Calculated properties

Calculations on an atomically thin sheet of SiSSe (P3m1, trigonal) (4 layers) with PBE+D3(BJ) yield a mean distance to the nearest neighbour of 2.374 Å, a height between the outermost atoms of 20.44 Å and a mean spacing of the layers of 5.893 Å.